Simulation summary

Q: What does r2SCAN give for HfZrTiN3 (space group P3m1) (+2.4% uniaxial strain along [11-20])?
A: The density of states N(E) averaged over approximately E_F ± 0.2 eV is 0.338 states/eV per atom.

Task: estimate the PET-OMat-S (machine-learned potential) result for PbHfNSb (space group P3m1).
Answer: atomic volume 24 Å^3/atom

Q: What does r2SCAN give for HgZn5Se6 (space group Pm) (-1% biaxial strain in the (001) plane)?
A: The longest Hg–X distance (X = first-shell neighbor) is 2.630 Å and the lattice strain Δd/d_0 of the (001) planes is 0.701 %.

Task: estimate the HSEsol result for Sc2InN3 (space group P4/mmm) (+1.5% uniaxial strain along [001]) (remark: doubtful: the step to a band edge, which was taken from another method's bands, may not hold here).
Answer: theoretical min. direct gap 1.300 eV

Task: estimate the PBEsol result for AgHV2O6 (space group R3).
Answer: effective mass of electrons 1.64 m_0

Task: estimate the PBE+D3(BJ) result for Se (space group P3121) (+1.5% uniaxial strain along [0001]).
Answer: effective mass of electrons 0.08 m_0

Task: estimate the PBE result for Pd2SeTe (space group P-6m2) (-2% biaxial strain in the (0001) plane).
Answer: atomic volume 20 Å^3/atom

Task: estimate the MACE-MPA-0+D3(BJ) (machine-learned potential) result for Ga3AlO6 (space group R3) (-1.2% uniaxial strain along [1-100]).
Answer: strain energy per atom 1.326 meV atom⁻¹ and σ (uniaxial, tension positive) -3.753 GPa

Q: What does BLYP give for NiAs-type MgTe (space group P63/mmc) (+2% biaxial strain in the (10-10) plane, other dimensions held)?
A: The effective mass of electrons is 0.27 m_0.

Task: estimate the mBJ result for Ag2GaAlO4 (space group C2/m).
Answer: harmonic mean of the directional hole effective masses 1.299 m_0

Task: estimate the r2SCAN result for RbKCa2F6 (space group Fm-3m) (+3% uniaxial strain along [001]).
Answer: effective mass of electrons 0.54 m_0

Task: estimate the PBE result for Fe3Co5 (space group Pmm2) (-1.5% uniaxial strain along [001]).
Answer: lattice parameter along the a axis 2.858 Å, b 4.000 Å, cell length c 7.913 Å, theoretical density 8.486 g/cc, average distance from each atom to its closest neighbor 2.418 Å and d_min(Fe–first shell) 2.392 Å

Q: What does PBEsol give for TiSnSe4 (space group I-4m2)?
A: The atomic volume is 27 Å^3/atom.

Task: estimate the PBE result for Y2ScAlN4 (space group Pmm2).
Answer: harmonic mean of the directional hole effective masses 0.359 m_0

Task: estimate the LDA (VWN) result for Cu2CoAl (space group P3m1) (remark: doubtful).
Answer: largest atomic spin magnetic moment 0.864 μB

Q: What does LAK give for Cd2Sn2S3Te (space group Pmmm)?
A: The density of states N(E) averaged over approximately E_F ± 0.2 eV is 0.141 states/eV per atom.

Q: What does PBEsol give for In2GaAlO6 (space group R3) (-1.5% biaxial strain in the (0001) plane) (remark: doubtful)?
A: The harmonic mean of the directional hole effective masses is 1.611 m_0.

Task: estimate the PBE+U result for Li2CoGaF7 (space group Imma).
Answer: atomic volume 12 Å^3/atom

Q: What does PBE give for a free-standing 2D crystal of WPtS4?
A: The density of states N(E) averaged over approximately E_F ± 0.2 eV is 0.484 states/eV per atom.

Q: What does rev-vdW-DF2 give for Ge4SSe3 (space group Pm) (+1% uniaxial strain along [001])?
A: The theoretical min. direct gap is 0.958 eV.

Task: estimate the r²SCAN+D4 result for AgSbS2 (space group Pmmm) (remark: doubtful: it includes the strain energy of another functional's geometry).
Answer: E_form -0.1 eV/atom
In the lab, AgSbS2 (phase not stated) shows a formation enthalpy of -103 kJ/mol (298 K, EMF).

Task: estimate the PBE result for Sr2HfMnO6 (space group P4/mmm) (remark: not the ground state).
Answer: net magnetization 0.3 μB/atom

Task: estimate the PBEsol result for NbTaAl10 (space group R-3).
Answer: E_form -0.2 eV/atom

Task: estimate the PBEsol result for ScCu2AlO4 (space group P-3m1) (remark: without LO-TO splitting).
Answer: ω_max(Γ) 760 1/cm